Calculated properties

CaSbO2I (space group Cmcm) was studied in GGA-PBEsol, where its volume per atom equals 19.9 Å³/atom. LaZrSb (space group I4/mmm) was studied in r²SCAN+rVV10, where its volume per atom equals 28.0 Å³/atom.